Computed values

We ran DD-PBE0 on HSE06 geometries on a Mn-for-Ti substitution in tetragonal strontium titanate (charge -1, spin 2, about C1 symmetry, nucleus: Ti with 6 O at 1.83 to 2.04 Å, 3.91 Å from the atom with the most spin) (remark: not checked against measurements; some of the distortion may be the host's own) and found that its nuclear quadrupole coupling constant CQ of ⁴⁷Ti is -27.1 MHz.

We ran r2SCAN on HSE06 geometries on a Ru-for-Ti substitution in rutile titanium dioxide (P4_2/mnm, tetragonal) (charge +1, spin 3/2, about D2h symmetry, nucleus: Ti with 6 O at 1.93 to 2.02 Å, 3.59 Å from the atom with the most spin, mean of 4 alike) (remark: not checked against measurements) and found that its nuclear quadrupole coupling constant CQ of ⁴⁷Ti is -19.8 MHz.